Calculated properties

An O atom (of a hydroxyl; neighbours Ga at 2.05 Å (which has 5 O), Ga at 2.10 Å (5 O), Zn at 2.18 Å (4 O); H at 0.966 Å; 0.97 Å from the defect) at interstitial H (charge -1; as a hydroxyl; nearest metals Ga at 2.5 Å, Ga at 2.6 Å, Zn at 2.6 Å, Ga at 2.8 Å and Zn at 2.9 Å) in non-crystalline InGaZnO4 formed by cooling at 270 kelvin per picosecond was studied in r2SCAN ΔSCF (remark: a learned potential made the glass; it may ionize in a larger cell; metals trap two of the electrons, and in HSE06 such forms are almost never as stable as charge +1; without the cell's charged background, about 0.2 eV higher per unit of positive charge), where its core-level O 1s binding-energy shift (relative to its element's mean in the defect-free film) equals 1.86 eV.